First-principles data

wurtzite GaN (P63mc), Mn on Ga's site next to P on N's site, charge +1, spin 3/2, about Cs symmetry, nucleus: N with 1 Mn at 1.89 Å and 3 Ga at 1.98 to 1.99 Å, 1.89 Å from the atom with the most spin by HSE06 hybrid DFT -> ¹⁴N Fermi contact hyperfine constant -4.58 MHz, ¹⁴N anisotropic hyperfine constant b (A∥ = a + 2b) -2.73 MHz, e²Qq/h (¹⁴N) 1.14 MHz, quadrupolar asymmetry parameter ηQ 0.37, atomic spin population (Voronoi partitioning) -0.092 electrons, spin-up minus spin-down s occupation in the atom's PAW sphere -0.007 electrons